Computed values

formula  space group  theory  remark  formation energy [eV atom⁻¹]  measured
rock-salt GeS  -  rev-vdW-DF2  -  -0.42  GeS (Pnma): formation enthalpy -17 kcal/mol (298 K)
Li5Mg3  Cmmm, no. 65  DFT (PBEsol)  -  -0.05  -
PdNiSi4  P4/mmm, no. 123  MACE-MPA-0 (machine-learned potential)  -  -0.26  -
AuAg2In  P-3m1  r2SCAN meta-GGA  -  0.01  -
LaScO3  P-6m2  MS2  -  -3.38  -
TiMoZrC  P6_3mc, no. 186  DFT-LDA  doubtful: it includes the strain energy of another functional's geometry  -0.31  -
TiRuAgCu  I-4m2  PET-MAD-S 1.6 (machine-learned potential)  -  -0.11  -
Al3P2N  Cmc2_1, no. 36  PET-OMAD-S (machine-learned potential)  -  -0.78  -
Cu3La2AlO6  C2/m, no. 12  r2SCAN meta-GGA  -  -2.36  -
BiScInN3  I4mm, no. 107  DFT (PBEsol)  -  -0.28  -
TaCo2Ag  P4/mmm, no. 123  r2SCAN meta-GGA  -  0.25  -
CdBeSSe  R3m, no. 160  PW91  -  -0.72  -